Computed values

monoclinic Cs2Na2PuS4 (C2/m, monoclinic) by r²SCAN+rVV10 → occupied S 3p band center relative to the valence band maximum -1.23 eV
monoclinic NpHCl5 (C2/c, monoclinic) by r²SCAN+rVV10 → occupied Cl 3p band center relative to the valence band maximum -2.41 eV